Calculated properties

With rVV10, we obtain for the neutral selenium vacancy (site 2 of 8) in TaSn2PtSe8 (Pm, no. 6) (36-atom supercell) (remark: doubtful: the average over energy may be far from the value at the Fermi level itself, and can even change the other way) a density of states N(E) averaged over approximately E_F ± 0.4 eV of 0.336 states/eV per atom. With N12, we obtain for substitutional tungsten on the zirconium site (site 2 of 2) in Hf4Zr3N8 (C2/m, no. 12) (1 out of 6) a density of states N(E) averaged over approximately E_F ± 0.4 eV of 0.250 states/eV per atom. Calculations on substitutional titanium on the tantalum site in Ta4AlGe (P4/mcc, no. 124) (1 out of 16) with hybrid DFT (HSE06) yield a density of states N(E) averaged over approximately E_F ± 0.4 eV of 0.442 states/eV per atom. Calculations on Si substituting for Cr in C15 NbCr2 (Fd-3m) (1 in 16) with DFT (PBEsol) yield a density of states N(E) averaged over approximately E_F ± 0.4 eV of 0.980 states/eV per atom. Calculations on Ba4GaO (Pmn2_1, no. 31) with HSEsol yield a density of states N(E) averaged over approximately E_F ± 0.4 eV of 0.732 states/eV per atom. With DFT (PBEsol), we obtain for a neutral hafnium-on-scandium antisite in Sc2HfZn6 (P6/mmm, no. 191) (27-atom supercell) a density of states N(E) averaged over approximately E_F ± 0.4 eV of 0.663 states/eV per atom. With hybrid DFT (HSE06), we obtain for a neutral arsenic self-interstitial in Ca8As5Se (I-4, no. 82) (28-atom supercell) a density of states N(E) averaged over approximately E_F ± 0.4 eV of 0.175 states/eV per atom. Calculations on substitutional tin on the gallium site (next to 1 Ga and 3 Ir) in Sc3IrGa3 (C2/m, no. 12) (1 out of 18) with hybrid DFT (HSE06) yield a density of states N(E) averaged over approximately E_F ± 0.4 eV of 0.449 states/eV per atom. Calculations on Rh substituting for Ta in TaS2 (R-3m) (1 in 8) with HSE06+D3(BJ) yield a density of states N(E) averaged over approximately E_F ± 0.4 eV of 0.291 states/eV per atom. Calculations on a neutral barium-on-strontium antisite in BaSrPtZn (R3m, no. 160) (28-atom supercell) with hybrid DFT (HSE06) yield a density of states N(E) averaged over approximately E_F ± 0.4 eV of 0.601 states/eV per atom. With DFT (r2SCAN), we obtain for HfTiNi2Si2 (Pmn2_1, no. 31) a density of states N(E) averaged over approximately E_F ± 0.4 eV of 0.426 states/eV per atom. Calculations on substitutional tungsten on the zirconium site in Zr6PtIn (Pm-3, no. 200) (1 out of 24) with DFT (r2SCAN) yield a density of states N(E) averaged over approximately E_F ± 0.4 eV of 0.901 states/eV per atom. With DFT-LDA, we obtain for HfPt5Al (P4/mmm) a density of states N(E) averaged over approximately E_F ± 0.4 eV of 0.363 states/eV per atom. Calculations on a neutral Zr-on-Ge antisite in Zr5Ge2Sb (Fmmm) (32-atom cell) with DFT (PBEsol) yield a density of states N(E) averaged over approximately E_F ± 0.4 eV of 0.790 states/eV per atom. With LAK, we obtain for Rh3In (I4/mmm, no. 139) a density of states N(E) averaged over approximately E_F ± 0.4 eV of 1.030 states/eV per atom. Calculations on substitutional iron on the vanadium site (site 1 of 3) in TiV3O8 (P1, no. 1) (1 out of 9) with hybrid DFT (HSE06) yield a density of states N(E) averaged over approximately E_F ± 0.4 eV of 0.000 states/eV per atom, a total spin moment per cell of 12 μB and a largest single-site spin moment (m_max) of 4.085 μB. Calculations on the neutral nickel vacancy in CoNi2 (Immm, no. 71) (27-atom supercell) with r2SCAN+rVV10 yield a density of states N(E) averaged over approximately E_F ± 0.4 eV of 0.908 states/eV per atom, a spin polarisation in the vicinity of the Fermi level of -69.53 %, a total spin moment per cell of 29.5 μB and a largest single-site spin moment (m_max) of 2.101 μB. With rVV10, we obtain for Zr3S3Se2Te (P3m1, no. 156) (remark: doubtful) a density of states N(E) averaged over approximately E_F ± 0.4 eV of 0.257 states/eV per atom. With DFT (r2SCAN), we obtain for substitutional niobium on the iridium site in CrIr3 (Pm-3m, no. 221) (16.7% Nb doping) a density of states N(E) averaged over approximately E_F ± 0.4 eV of 0.785 states/eV per atom, a spin polarisation in the vicinity of the Fermi level of 3.93 %, a total spin moment per cell of 3.982 μB and a largest single-site spin moment (m_max) of 2.596 μB. With r2SCAN+SOC, we obtain for substitutional lead on the gallium site (9-fold site) in SrPt6Ga4 (P-6m2, no. 187) (1 out of 12) a density of states N(E) averaged over approximately E_F ± 0.4 eV of 0.369 states/eV per atom. With SOGGA, we obtain for substitutional hafnium on the zirconium site (17-fold site) in Zr5Ga3O (P6_3/mcm, no. 193) (1 out of 20) a density of states N(E) averaged over approximately E_F ± 0.4 eV of 0.617 states/eV per atom. With OFR2, we obtain for substitutional oxygen on the nitrogen site (site 3 of 5) in Hf3Zr3CN5 (Pmm2, no. 25) (1 out of 10) a density of states N(E) averaged over approximately E_F ± 0.4 eV of 0.290 states/eV per atom. Calculations on the neutral selenium vacancy (site 5 of 6) in W3ReS2Se6 (Pm, no. 6) (24-atom supercell) with rVV10 yield a density of states N(E) averaged over approximately E_F ± 0.4 eV of 0.212 states/eV per atom. Calculations on substitutional manganese on the cobalt site in LaCoIn5 (P4/mmm, no. 123) (1 out of 4) with DFT (r2SCAN) (remark: doubtful) yield a density of states N(E) averaged over approximately E_F ± 0.4 eV of 0.466 states/eV per atom, a spin polarisation in the vicinity of the Fermi level of 4.26 %, a total spin moment per cell of 2.232 μB and a largest single-site spin moment (m_max) of 3.764 μB. With WC, we obtain for a neutral N-on-C antisite in HfZr3CN3 (Pm-3m) (32-atom cell) a density of states N(E) averaged over approximately E_F ± 0.4 eV of 0.312 states/eV per atom. With DFT (PBEsol), we obtain for ZrIn2Ga (P4/mmm) a density of states N(E) averaged over approximately E_F ± 0.4 eV of 0.427 states/eV per atom. With DFT-LDA, we obtain for Fe8Al7Pt (Fd-3m, no. 227) (large pair separation) a density of states N(E) averaged over approximately E_F ± 0.4 eV of 1.277 states/eV per atom, a spin polarisation in the vicinity of the Fermi level of -33.68 %, a total spin moment per cell of 7.931 μB and a largest single-site spin moment (m_max) of 0.999 μB. Calculations on Cr3Si-type triniobium aluminide with AM05 yield a density of states N(E) averaged over approximately E_F ± 0.4 eV of 1.284 states/eV per atom. Calculations on Si substituting for Al (site 6 of 6) in CoCu3Al6 (P3m1) (1 in 18) with WC yield a density of states N(E) averaged over approximately E_F ± 0.4 eV of 0.235 states/eV per atom. With BEEF-vdW, we obtain for Ta4CoNiAl6 (P2/m, no. 10) a density of states N(E) averaged over approximately E_F ± 0.4 eV of 0.710 states/eV per atom and an E_mix (ref. Ta2NiAl3 and Ta2CoAl3, both R-3m) of 1.457 meV/atom. With DFT (PBEsol), we obtain for the neutral cobalt vacancy in Mn2CoGe (P4/mmm, no. 123) (32-atom supercell) a density of states N(E) averaged over approximately E_F ± 0.4 eV of 0.985 states/eV per atom, a spin polarisation in the vicinity of the Fermi level of -0.01 %, a total spin moment per cell of 41.78 μB and a largest single-site spin moment (m_max) of 2.310 μB. Calculations on the neutral tellurium vacancy in Zr3Te2 (I4/mmm, no. 139) (25-atom supercell) with TPSS yield a density of states N(E) averaged over approximately E_F ± 0.4 eV of 0.796 states/eV per atom.